First-principles data

F24MnTi7 in #2 was studied in r²SCAN+U, where its formation energy per atom equals -3.61 eV atom⁻¹.
Within DFT (r2SCAN), the (100) surface of tetragonal garnet calcium metagermanate is found to have a surface energy σ of 2.11 J/m^2.
CuInMo2O8 in C2/c (carriers: electrons) was studied in HSE06 with spin-orbit coupling where it matters, at 300 K, where its conduction-band DOS effective mass from HSE06 equals 3.09 m_e.
strontium disilicide (SrSi2) in #62 was studied in DD-r²SCANH with spin-orbit coupling, where its energy by which the lowest direct gap exceeds the band gap with the DD-r2SCANH functional equals 0.19 eV.